When the TiV₂Se₄ (20-1) surface [C2/m] (Se termination above VSe) is calculated with r²SCAN, the surface energy is 0.3 J/m2.

When the double perovskite Ba₂MgMoO₆ (110) surface (2 O termination above Ba₂MgMoO₂) is calculated with r²SCAN, the surface energy is 1.1 J/m2.

We ran r²SCAN+rVV10 on the Nd₇S₆Cl₉ (010) surface [P2/c] (2 Cl termination above 2 Cl and 2 Cl) and found that its surface energy is 0.4 J/m2.

When the ScAl(BO₃)₂ (2-1-16) surface [R-3] (O termination above B, O, O, O, ScAl and O) is calculated with r²SCAN, the surface energy is 1.3 J/m2.

When the (001) surface of SnO [Cmce] (ending in Sn over O) is calculated with r²SCAN+rVV10, the surface energy is 0.2 J/m2.

When the TiSe₃ (10-1) surface [P2₁/m] (Se termination above 2 Se) is calculated with r²SCAN+rVV10, the surface energy is 0.3 J/m2.

When the CoMnO₃ (10-14) surface [R-3] (O termination above 2 O) is calculated with r²SCAN+U, the surface energy is 1.3 J/m2.

When the FeTi₃S₆ (10-10) surface [P-31c] (a half layer of Fe₂S₄ termination above Ti₃S₄) is calculated with r²SCAN, the surface energy is 0.6 J/m2.